Simulation summary

With r2SCAN + T-matrix and Boltzmann transport, we obtain for a La_Si center in 4H-silicon carbide (4H, Si(k) site, neutral charge state, 1 unpaired electron, defect concentration 1 × 10²⁰ cm⁻³) (remark: this method missed its lab check; leaves out scattering by the defect's spin or reorientation) a mean defect scattering rate of 2 THz phonons of 22 ns⁻¹, a mean defect scattering rate of 3 THz phonons of 320 ns⁻¹, a mean defect scattering rate of 4 THz phonons of 99 ns⁻¹, a mean defect scattering rate of 6 THz phonons of 59 ns⁻¹, a mean defect scattering rate of 8 THz phonons of 98 ns⁻¹ and a mean defect scattering rate of 12 THz phonons of 100 ns⁻¹.